Calculated properties

rock-salt ytterbium monoselenide in Fm3̄m, No. 225 by DFT-PBEsol → ΔEf -2.0 eV atom⁻¹; vs experiment: formation enthalpy = -443.9 kJ/mol (298 K)